Simulation summary

With HISS, we obtain for a (110) slab of Co₄ZnGa₃ [P4/mmm] (4.0 Å film) (remark: doubtful: it includes the strain energy of another functional's geometry) a surface energy per unit area of 0.24 J/m2.